Task: estimate the RPBE ΔSCF on r2SCAN+rVV10 geometries result for a surface Co atom (bonded to 9 Co, and to C of the adsorbate; 0.1 Å above the adsorbate-free surface's top heavy atom; one of 3 alike) beside reacted AlHMe2 (split into CH3Al (on Co), H (on Co) and CH3 (on Co)) on clean Co(0001) (surface coverage 1.19 nm⁻²) (remark: its lab check passed, but had no case like this; its calibration, in a metal, may not carry over; other products may be lower; about the mean of a spin-split line).
Answer: BE(Co 2p3/2) relative to the Fermi edge with single-line experimental calibration 778.18 eV